First-principles data

r²SCAN+SOC gives Tl₂YLaTe₂S₂ [P2/m, monoclinic] an E_f of -1.41 eV/atom.

GGA-PBEsol gives HgZn₃Se₄ [Cm, monoclinic] an E_f of -0.53 eV/atom.

BEEF-vdW predicts that Zn5S3Te2 [Imm2] has an E_f of -0.67 eV/atom.

WC predicts that Au₃WMg₂ [P4/mmm, tetragonal] (remark: doubtful: it includes the strain energy of another functional's geometry) has an E_f of -0.18 eV/atom.

RPA@r²SCAN predicts that Ni₂Nb₂Y [I4/mmm, tetragonal] has an E_f of -0.04 eV/atom.

GGA-PBEsol predicts that CuPtMo₆ [Pm-3, cubic] has an E_f of -0.01 eV/atom.

GGA-PBEsol gives WSrBa₂O₆ [R-3, rhombohedral] an E_f of -2.85 eV/atom.

rMS-RPBEl gives C15 V₂Ta [Fd-3m, cubic] an E_f of -0.10 eV/atom.

AM05 predicts that Rb₂K₂SeTe [R3m, rhombohedral] (remark: doubtful: it includes the strain energy of another functional's geometry) has an E_f of -1.00 eV/atom.

HSE predicts that Ga₂Cu₂ScCa [P-3m1, trigonal] has an E_f of -0.48 eV/atom.

LAK predicts that W₆MoTa [P4/mmm, tetragonal] has an E_f of -0.05 eV/atom.

MS2 predicts that Ga₂Rh₃Nb [P4/mmm, tetragonal] (remark: doubtful: it includes the strain energy of another functional's geometry) has an E_f of -0.71 eV/atom.

HSE gives AuCuSn [Imm2] an E_f of -0.06 eV/atom.

PET-OMAD-S (machine-learned potential) predicts that AuNbTi [P-3m1, trigonal] has an E_f of -0.23 eV/atom.

HSE predicts that Li₂Rb₂SeTe [P4mm, tetragonal] (remark: doubtful: it includes the strain energy of another functional's geometry) has an E_f of -1.23 eV/atom.

RPA@r²SCAN predicts that SrZn2O3 [Immm] has an E_f of -2.14 eV/atom.